Simulation summary

Crystal	Case	Method	Remark	Result
Si3H8* → SiH3SiH2SiH2* + H* on Co/Si-terminated CoSi(100) with 1.9 Cp/nm² preadsorbed	1.56 nm² surface supercell	harmonic transition-state theory on rev-vdW-DF2	this method missed its lab check on clean surfaces' barriers; an adsorbate has partly split; an adsorbed state may be short-lived; it may split as it lands	base-10 logarithm of the forward reaction rate constant in s⁻¹ at 200 °C 10.9; base-10 logarithm of the forward reaction rate constant in s⁻¹ at 300 °C 11.4; base-10 logarithm of the forward reaction rate constant in s⁻¹ at 400 °C 11.7
the reaction SiF3I* → SiF2I* + F* on Mo/Si-terminated tetragonal MoSi2(110)	-	harmonic transition-state theory on rev-vdW-DF2	this method missed its lab check on barriers; only an estimate, as no saddle converged	base-10 logarithm of the forward reaction rate constant in s⁻¹ at 200 °C 8.1; base-10 logarithm of the forward reaction rate constant in s⁻¹ at 300 °C 8.9; base-10 logarithm of the forward reaction rate constant in s⁻¹ at 400 °C 9.5; log10 of the site-normalized backward rate constant in s⁻¹ at unit coverages, 300 °C 0.1; log₁₀ of the surface reaction probability per collision from the gas phase at 300 °C -0.7
reaction Ti(cyclo[CCHCHCHCH])(CH3)2(Cp)* → Ti(CH3)2(Cp)* + cyclo[CCHCHCHCH]* on Si-terminated C49-TiSi2(021) (axes a < c < b)	-	harmonic transition-state theory on r2SCAN+rVV10//rev-vdW-DF2	the same calculation in rev-vdW-DF2 missed its lab check on barriers; DFT didn't follow the whole path	base-10 logarithm of the forward reaction rate constant in s⁻¹ at 200 °C 1.4; base-10 logarithm of the forward reaction rate constant in s⁻¹ at 300 °C 3.5; base-10 logarithm of the forward reaction rate constant in s⁻¹ at 400 °C 5.0; log10 of the site-normalized backward rate constant in s⁻¹ at unit coverages, 300 °C 0.7
reaction Ru(Me-amd)2(CO)2* + O* → Ru(CH3NC(CH3)NCH2)(Me-amd)(CO)2* + OH* on Ru(10-15) precovered with 5.9 O per nm²	1.69 nm² cell, Me-amd: N,N'-dimethylacetamidinate	harmonic transition-state theory on optB88-vdW//rev-vdW-DF2	the same calculation in rev-vdW-DF2 missed its lab check on clean surfaces' barriers; the layer rearranges into a higher form than its reference, and a lower one may exist; the search may have missed a lower arrangement of the layer; may be too fast, as any rise to the separated fragments isn't counted	log10 of the forward reaction rate per site in s⁻¹ at unit coverages and 200 °C -3.9; log10 of the forward reaction rate per site in s⁻¹ at unit coverages and 300 °C -0.9; log10 of the forward reaction rate per site in s⁻¹ at unit coverages and 400 °C 1.2
the reaction H2O* → OH* + H* on Mo(321) precovered with 2.4 (Cp) per nm²	1.67 nm² cell	harmonic transition-state theory on optB88-vdW//rev-vdW-DF2	the same calculation in rev-vdW-DF2 missed its lab check on clean surfaces' barriers; the layer has a lower arrangement that the search missed	base-10 logarithm of the forward reaction rate constant in s⁻¹ at 200 °C 10.5; base-10 logarithm of the forward reaction rate constant in s⁻¹ at 300 °C 10.9; base-10 logarithm of the forward reaction rate constant in s⁻¹ at 400 °C 11.2
elementary step OC(O)CHC(O)O* + O* → OC(O)CC(O)O* + OH* on Pt(111)	-	harmonic transition-state theory on RPBE//rev-vdW-DF2	-	log10 of the forward reaction rate per site in s⁻¹ at unit coverages and 200 °C -1.9; log10 of the forward reaction rate per site in s⁻¹ at unit coverages and 300 °C 0.8; log10 of the forward reaction rate per site in s⁻¹ at unit coverages and 400 °C 2.7; log10 of the site-normalized backward rate constant in s⁻¹ at unit coverages, 300 °C -1.3
dissociation of adsorbed SiH3Cl into adsorbed SiH2Cl and adsorbed H on the Si-terminated (011) surface of IrSi (b < a < c setting) precovered with 19.1 Ir per nm²	1.57 nm² surface supercell	harmonic transition-state theory on rev-vdW-DF2	this method missed its lab check on clean surfaces' barriers; it may split as it lands; the saddle is mainly another motion than the bond's breaking	base-10 logarithm of the forward reaction rate constant in s⁻¹ at 200 °C 10.6; base-10 logarithm of the forward reaction rate constant in s⁻¹ at 300 °C 10.8; base-10 logarithm of the forward reaction rate constant in s⁻¹ at 400 °C 11.0
reaction Rh(EtCp)(chd)* → Rh(chd)* + (EtCp)* on Rh(111) precovered with 7.6 CO per nm²	1.57 nm² cell, chd: 1,3-cyclohexadiene	harmonic transition-state theory on rev-vdW-DF2	this method missed its lab check on clean surfaces' barriers; a lower path may have been missed; DFT didn't follow the whole path; may be too fast, as any rise to the separated fragments isn't counted	base-10 logarithm of the forward reaction rate constant in s⁻¹ at 200 °C 7.4; base-10 logarithm of the forward reaction rate constant in s⁻¹ at 300 °C 8.1; base-10 logarithm of the forward reaction rate constant in s⁻¹ at 400 °C 8.7